First-principles data

ThTe2 [Fm-3m] by HSE06 => calculated least direct gap 1.23 eV, density 7.63 g/cm³, energy above competing phases 66 meV/atom
KRbTeSe2 [Cm, #8] by G0W0@r2SCAN => least direct gap by G0W0 from r2SCAN 2.09 eV, excess of the least direct gap over the band gap by G0W0 from r2SCAN 0.04 eV